- V$_{3}$SrRb$_{2}$F$_{12}$ [C2/m]: r²SCAN+U magnetization 0.28 T
- Ir$_{2}$Co$_{7}$Fe [P-1]: DFT (r2SCAN) magnetization 1.72 T, electron spin polarisation at ε$_{F}$ -57 %
- Np$_{2}$NiKS$_{4}$ [Cmcm]: DFT (r2SCAN) magnetization 0.44 T, electron spin polarisation at ε$_{F}$ 100 %
- PtSrSbO$_{6}$ [P312]: DFT (r2SCAN) magnetization 0.090 T, electron spin polarisation at ε$_{F}$ -100 %
- Pt$_{2}$NiCo [Pmmm]: DFT (r2SCAN) magnetization 0.82 T, electron spin polarisation at ε$_{F}$ -64 %
- Sr4MgGa2 [R-3m]: DFT (r2SCAN) magnetization 0.012 T, electron spin polarisation at ε$_{F}$ -39 %
- Zn$_{2}$Ir$_{4}$FeGe [P4/mmm]: DFT (r2SCAN) magnetization 0.48 T, electron spin polarisation at ε$_{F}$ 27 %
- Cu$_{5}$Pd$_{4}$Rh [P4/mmm]: DFT (r2SCAN) magnetization 0.13 T, electron spin polarisation at ε$_{F}$ -55 %